{"formula": "wurtzite zinc oxide", "sg": "P63mc", "case": "Sb_Zn, N↑ − N↓ equivalent to 0 μB at q = +3 and 1 μB at q = +2, higher-lying local minimum at q = +3", "xc": "r2SCAN + one-dimensional multiphonon theory with HSE06 coupling", "remark": "one charge is never the lowest (negative U); from an extrapolated curve; near or past the s-wave limit, so it only shows fast capture; such values missed their lab check badly, and real capture can be far faster", "direct nonradiative multiphonon electron capture cross section at T = 300 K, initial charge state +3 [cm²]": 3.4e-12}
{"formula": "4H-silicon carbide", "case": "(P_Si–C_Si) defect complex, Si_k–Si_k site pair, M(q = +1) = 0 μ_B, M(q = 0) = 1 μ_B", "xc": "r2SCAN + one-dimensional multiphonon theory with HSE06 coupling", "remark": "one charge is never the lowest (negative U); such values missed their lab check badly, and real capture can be far faster", "direct multiphonon-emission cross section for valence-band hole capture at 300 K, q = 0 [cm²]": 3.8e-23}
{"formula": "rutile tin dioxide", "case": "Cu_Sn, net magnetization 3 μB (q = 0), 2 μB (q = -1)", "xc": "HSE06 + one-dimensional multiphonon theory", "remark": "the spin is unsure; other routes probably dominate; such values missed their lab check badly, and real capture can be far faster", "direct nonradiative multiphonon electron capture cross section at T = 300 K, initial charge state 0 [cm²]": 5.1e-22, "direct nonradiative multiphonon electron capture cross section at T = 150 K, initial charge state 0 [cm²]": 1.2e-22, "direct nonradiative multiphonon electron capture cross section at T = 450 K, initial charge state 0 [cm²]": 1.6e-21, "electron capture coefficient Cn at 300 K by direct multiphonon capture, initial charge state 0 [cm³/s]": 1.2e-14, "Eσ for electron capture near 300 K, initial charge state q = 0 [eV]": 0.07}
{"formula": "wurtzite aluminum nitride", "sg": "P63mc", "case": "(V_Al–C_N) defect complex, N↑ − N↓ equivalent to 0 μB at q = 0 and 1 μB at q = -1, higher-lying local minimum at q = 0", "xc": "r2SCAN + one-dimensional multiphonon theory with HSE06 coupling", "remark": "one charge is never the lowest (negative U); the same atoms are lower as another defect; a lower electronic state was found; other routes probably dominate; such values missed their lab check badly, and real capture can be far faster", "direct multiphonon-emission cross section for valence-band hole capture at 300 K, q = -1 [cm²]": 2.2e-15}
{"formula": "diamond cubic silicon", "case": "(Cu_i–Sn_Si) defect complex, net magnetization 0 μB (q = +1), 1 μB (q = 0)", "xc": "HSE06 + one-dimensional multiphonon theory", "remark": "depends on the cell's size; from an extrapolated curve; other routes probably dominate; such values missed their lab check badly, and real capture can be far faster", "direct nonradiative multiphonon electron capture cross section at T = 300 K, initial charge state +1 [cm²]": 8.5e-15, "direct nonradiative multiphonon electron capture cross section at T = 150 K, initial charge state +1 [cm²]": 1.1e-14, "direct nonradiative multiphonon electron capture cross section at T = 450 K, initial charge state +1 [cm²]": 8.1e-15, "electron capture coefficient Cn at 300 K by direct multiphonon capture, initial charge state +1 [cm³/s]": 1.8e-07, "Eσ for electron capture near 300 K, initial charge state q = +1 [eV]": -0.01}
{"formula": "alpha-Al2O3", "sg": "R-3c", "case": "C on O's site, net spin 1 μB at charge -1 and 0 μB at charge -2, in a metastable form at charge -2", "xc": "r2SCAN + one-dimensional multiphonon theory with HSE06 coupling", "remark": "other routes probably dominate; such values missed their lab check badly, and real capture can be far faster", "direct nonradiative multiphonon electron capture cross section at T = 300 K, initial charge state -1 [cm²]": 5.2e-23}
{"formula": "wurtzite gallium nitride", "case": "(V_N–Al_Ga) defect complex, net magnetization 0 μB (q = +3), 1 μB (q = +2)", "xc": "DD-r2SCAN + one-dimensional multiphonon theory with HSE06 coupling", "remark": "one charge is never the lowest (negative U); the pair isn't bound at some charges; other routes probably dominate; the repulsion is overstated; depends on where the coupling is taken; such values missed their lab check badly, and real capture can be far faster", "direct multiphonon-emission cross section for valence-band hole capture at 300 K, q = +2 [cm²]": 2.2e-21}